Computed values

DFT (r2SCAN) gives H_i in a-In2O3 (-1 charge, hydroxyl H on an O linked to In at 2.14, 2.17, 2.27 Å, next O at 1.49 Å from H) (remark: a learned potential made the glass; this method's wavenumbers just missed their lab check) a harmonic O-H stretch wavenumber of 2457 cm-1, a O-H bond length of 1.029 Å and a Bader charge of H of 0.63 e. r²SCAN-D4//rev-vdW-DF2 gives solid Ga(PMe3)H3 (molecular crystal, space group P21/m, 2 formula units per primitive cell) (remark: the same calculation in rev-vdW-DF2 missed its lab check on differences between like compounds; melting and decomposition are ignored; this method overstates metal-organics' vapor pressures, on average over tenfold) a log10 of the vapor pressure in Pa (-25 °C) of -0.5, a log10 of the vapor pressure in Pa (25 °C) of 2.2, a log10 of the vapor pressure in Pa (75 °C) of 4.0 and a sublimation temperature at a vapor pressure of 1 Torr of 298 K. PBE0-D3(BJ)//ωB97X-D3(BJ) gives the gas-phase dissociative ionization e⁻ + GeMe3(SiMe3) → GeMe3⁺ + SiMe3 + 2 e⁻ (remark: not checked against measurements) a thermochemical threshold energy at 0 K of 9.42 eV. r²SCAN+rVV10 gives an unsupported 8-cation-layer (101) slab cleaved from ferroelectric o-HfO2 (Pca21) (polarization along c, H2O adsorbed on both sides, 1 per side per 36 Å² surface cell) (remark: not checked against measurements; it may have no barrier to the lower form; sensitive to the arrangement of H; only metastable; the k-mesh can miss a band edge) an electron affinity (from the bulk band edge, polarization's positive face) of 0.96 eV and an electron affinity (from the bulk band edge, polarization's negative face) of 3.23 eV. HSE06 on r²SCAN geometries gives an O atom (bonded to 1 In, 1 Ga and 1 Zn; 3.03 Å from the defect) at interstitial H (charge -1; as H on metal; nearest metals In at 1.8 Å, Zn at 2.7 Å, Zn at 2.7 Å, Ga at 2.9 Å and Ga at 3.3 Å) in amorphous InGaZnO4 with a low mass density of 5.24 g cm⁻³ (remark: such values missed their lab check; a learned potential made the glass; usually not the lowest form at this charge) a quadrupole coupling C_Q of ¹⁷O of 5.79 MHz. PBE0-D3(BJ)/SMD//B3LYP-D4 with no outer waters predicts that the aqueous conversion of [Zn(C3H6NO3)(H2O)4]⁺ (octahedral, singlet, ligand bound by 1 amine N and 1 carboxyl O, protonated at alcohol O) to [Zn(C3H6NO3)(H2O)3]⁺ (square pyramidal, singlet, ligand bound by 1 amine N and 1 carboxyl O, protonated at alcohol O) (balanced by liquid water; ligand, in any protonation state: L-serinate) (remark: not checked against measurements) has a standard Gibbs energy change at 25 °C of 0.6 kJ/mol. DFT (PBEsol) gives randomly placed O atoms on N sites in TaN (space group Fm-3m) (c = 5.8/100 per lattice site, or 12% relative to N sites only) (remark: the perfect host distorts too; part may come from the host's own distortion; many defects may have changed form on relaxing; a cell changed shape, which a film might not allow; not fully relaxed) a root-mean-square displacement of the atoms from their lattice sites of 0.32 Å and a largest principal strain against the perfect crystal at equal volume (in any cell, uncertain by up to 2 points) of 14.5 %. hybrid DFT (HSE06) predicts that an H at an O vacancy site in amorphous In Zn oxide with In and Zn in the atomic ratio 1:5 (averaged over sites) (remark: a learned potential made the glass; not checked against measurements) has a reaction energy per H of filling the vacancy from H2 gas (negative if favourable) (charge 0 when empty and +1 when filled, Fermi level at the conduction band minimum) of -0.70 eV and a reaction energy per H of filling the vacancy from H2 gas (negative if favourable) (charge +2 when empty and +1 when filled, Fermi level at the conduction band minimum) of -0.49 eV. scalar-relativistic r²SCAN predicts that an isolated neutral Sc–Ba atom pair (lowest state found, V(r)/(Z_1Z_2e²/4πε_0r)) (remark: not checked against measurements) has a screening function (1.2 Å apart) of 0.00584, a screening function (1.3 Å apart) of 0.00435, a screening function (1.4 Å apart) of 0.00326, a screening function (1.5 Å apart) of 0.00242, a screening function (1.6 Å apart) of 0.00176 and a screening function (1.8 Å apart) of 0.000882. transition-state theory on rev-vdW-DF2//r²SCAN+rVV10 predicts that the reaction Mo(MeCp)(CO)2(NO) → O* + C8H7MoNO2* (Mo(MeCp)(CO)2(NO) = dicarbonyl(methylcyclopentadienyl)(nitrosyl)molybdenum) at a full inhibitor layer of acetic acid (bound by AcOH → C2H3O* + O* + ½ H2; 3.9 per nm²) on clean Mo(110) (surface cell area 1.54 nm², p = 10 Pa) (remark: not checked against measurements; from a constrained structure, not a true saddle; with estimated vibrations) has a log10 of the reverse rate constant in s⁻¹ (250 °C) of -9.9 and a log10 of the reaction probability per collision (250 °C) of 0.0. ωB97M-V//ωB97X-D3(BJ) predicts that gaseous FeH2(CO) (name: carbonyldihydridoiron) (remark: a ground state's spin is unsure) has a Fe 3d share of the orbital emptied by vertical ionization of 94 % and a root-mean-square radius of the orbital emptied by vertical ionization of 1.0 Å. PBE0-D3(BJ) predicts that the gas-phase reaction Ru(acac)3 + H2O → Ru(OH)(acac)2 + Hacac (acac: acetylacetonato) (remark: not checked against measurements; the saddle lies below the separated products; the barrier from the reactants' complex may be much higher) has an activation enthalpy at 298 K (one step, from separated reactants) of 88.2 kJ/mol and an activation entropy at 298 K and 1 bar (one step, from separated reactants) of -147 J/(mol K). r²SCAN+rVV10 predicts that monoclinic (P21/c) ZrO2 with Si on 12.5% of the cation sites, with the dopants filling adjacent cation planes in turn, normal to the polar phase's c axis (stress-free, Zr28Si4O64 cell) (remark: the monoclinic phase is strongly distorted) has a mean static permittivity (at fixed strain) of 19.7, a lowest principal static permittivity (at fixed strain) of 16.5, a middle principal static permittivity (at fixed strain) of 19.5 and a highest principal static permittivity (at fixed strain) of 23.1. harmonic transition-state theory on optB88-vdW//rev-vdW-DF2 predicts that the reaction Ir(cod)* → Ir(cyclo[CH2CH2CHCHCH2CHCHCH])* + H* on Al/Ir-terminated IrAl(110) (cod: 1,5-cyclooctadiene) (remark: the same calculation in rev-vdW-DF2 missed its lab check on barriers) has a log10 of the forward rate constant in s⁻¹ (200 °C) of 2.1, a log10 of the forward rate constant in s⁻¹ (300 °C) of 4.0, a log10 of the forward rate constant in s⁻¹ (400 °C) of 5.3 and a log10 of the backward rate constant in s⁻¹ (300 °C, per site at unit coverages) of 4.2. transition-state theory on optB88-vdW//r²SCAN+rVV10 gives the reaction N-H* + MoOF4 → N-MoOF3* + HF on AlN(0001), with NH2 on three in four of the top Al atoms and NH3 on the rest (1.00 nm² cell, gas at 10 Pa) (remark: r2SCAN+rVV10 missed its lab check on sticking probabilities; an unconfirmed saddle; includes a surface proton's move; other bonds change too; the polar slab has an unscreened field; the saddle may be that of another motion; with estimated vibrations) a Arrhenius activation energy of the reaction from the adsorbed state (250 °C) of 0.75 eV and a log10 of the rate constant of the reaction from the adsorbed state in s⁻¹ (250 °C) of 7.4. CCSD(T)//ωB97X-D3(BJ) predicts that gaseous Rh(CO)2 (name: dicarbonylrhodium) (remark: not checked against measurements; a ground state's spin is unsure) has an adiabatic ionization energy of 7.78 eV.